DFT results

1. Si2BP(001) surface (I-42d, #122), outermost layer half a layer of BP, subsurface 2 Si: DFT-r2SCAN mean surface energy 1.91 J/m², mean tensile surface stress averaged over directions 2.0 N/m
2. Dy2Au2In(110) surface (P4/mbm, #127), outermost layer 2 In, subsurface Dy and, on the other side, outermost layer Dy, subsurface Au: DFT-r2SCAN mean surface energy 1.29 J/m², mean tensile surface stress averaged over directions 0.8 N/m
3. YZnSn2(001) surface (P4/nmm, #129), outermost layer 2 Sn, subsurface Y and, on the other side, outermost layer Y, subsurface Sn: DFT-r2SCAN mean surface energy 1.01 J/m², mean tensile surface stress averaged over directions -0.2 N/m
4. tetratin triphosphide (Sn4P3) (R-3m, #166), (10-11) surface, outermost layer Sn, subsurface P and P and, on the other side, outermost layer Sn, subsurface P and Sn: DFT-r2SCAN mean surface energy 0.47 J/m², mean tensile surface stress averaged over directions 0.7 N/m
5. Ti3MoN4(310) surface (Pm-3m, #221), outermost layer half a layer of Ti2N2, subsurface TiMoN2: DFT-r2SCAN mean surface energy 1.73 J/m², mean tensile surface stress averaged over directions 2.1 N/m
6. Hg2Ge2AsP3(20-1) surface (C2, #5), outermost layer Hg, subsurface P and, on the other side, outermost layer P, subsurface Ge: DFT-r2SCAN mean surface energy 0.67 J/m², mean tensile surface stress averaged over directions -0.2 N/m
7. Ba2InIrO6(20-1) surface (C2/m, #12), outermost layer In, subsurface Ba and, on the other side, outermost layer Ba, subsurface O: DFT-r2SCAN mean surface energy 0.88 J/m², mean tensile surface stress averaged over directions 0.7 N/m
8. Y4C3(110) surface (I-43d, #220), outermost layer half a layer of C, subsurface C and Y: DFT-r2SCAN mean surface energy 1.64 J/m², mean tensile surface stress averaged over directions 0.0 N/m
9. Y3Rh2AgIn3 (P-62m), (10-10) surface, ending in YAgIn over In and, on the other side, ending in In over Rh: DFT-r2SCAN mean surface energy 1.20 J/m², mean tensile surface stress averaged over directions 0.9 N/m
10. Mg2Ir5AlB2 (P4/mbm), (210) surface, ending in Mg over IrAl (out of Ir3Al) and Mg and, on the other side, ending in Mg over 2 Ir (out of Ir3Al) and Mg: DFT-r2SCAN mean surface energy 2.32 J/m², mean tensile surface stress averaged over directions 2.3 N/m
11. Cu2NiMn3O8(01-12) surface (R-3m, #166), outermost layer 2 O, subsurface NiMn and, on the other side, outermost layer Cu, subsurface Mn2O4: DFT-r2SCAN mean surface energy 1.05 J/m², mean tensile surface stress averaged over directions 1.2 N/m
12. LaScSi(101) surface (I4/mmm, #139), outermost layer La, subsurface Sc and, on the other side, outermost layer Si, subsurface Sc: DFT-r2SCAN mean surface energy 1.32 J/m², mean tensile surface stress averaged over directions 1.2 N/m
13. CoIr3(100) surface (C2/m, #12), outermost layer CoIr, subsurface 2 Ir and, on the other side, outermost layer 2 Ir, subsurface CoIr: DFT-r2SCAN mean surface energy 2.46 J/m², mean tensile surface stress averaged over directions 3.6 N/m
14. Fe6CoSi (P4/mmm), (100) surface, ending in Fe3Si over Fe3Co and, on the other side, ending in Fe3Co over Fe3Si: DFT-r2SCAN mean surface energy 2.37 J/m², mean tensile surface stress averaged over directions 2.2 N/m
15. CaCrNiAs2(103) surface (I-4m2, #119), outermost layer Cr, subsurface As and, on the other side, outermost layer Ni, subsurface As: DFT-r2SCAN mean surface energy 0.67 J/m², mean tensile surface stress averaged over directions 0.7 N/m
16. TiW3(001) surface (Immm, #71), outermost layer W, subsurface W and, on the other side, outermost layer TiW, subsurface W: DFT-r2SCAN mean surface energy 3.18 J/m², mean tensile surface stress averaged over directions 3.9 N/m